Computed values

With r²SCAN, we obtain for Cs₂H₂SiP₄O₁₄ (P-1, #2) a number of 5p electrons per cesium atom in filled states of 6.0, a mean energy of the filled cesium 5p states measured from the valence band edge of -5.62 eV, a number of 1s electrons per hydrogen atom in filled states of 0.4, a mean energy of the filled hydrogen 1s states measured from the valence band edge of -8.20 eV, a number of 3p electrons per silicon atom in filled states of 1.0 and a mean energy of the filled silicon 3p states measured from the valence band edge of -7.08 eV.

With r²SCAN, we obtain for Pa₉O₂N₁₄ (P-3, #147) an electric field gradient Vzz at O of 0.61 ×10²¹ V/m², an EFG asymmetry (O) of 0.00, a magnitude of e²qQ/h at the O site of 0.378 MHz and a highest-frequency O NQR line of 0.114 MHz.

Calculations on FrMnSe₂O₈ (C2/m, #12) with HSE yield a theoretical minimum vertical gap between the valence and conduction bands of 2.79 eV and a theoretical electronic band gap Eg with SOC included of 2.79 eV.

With r²SCAN+U, we obtain for angelellite (Fe₄O₁₁As₂) a ∂Eg/∂p of -11.7 meV/GPa, a theoretical V(dE_g/dV) of 1.50 eV, a theoretical rate of change of the minimum vertical gap with the natural logarithm of volume of 1.17 eV, a logarithmic volume derivative of the magnetic moment of 0.08 and a bulk modulus of 128 GPa.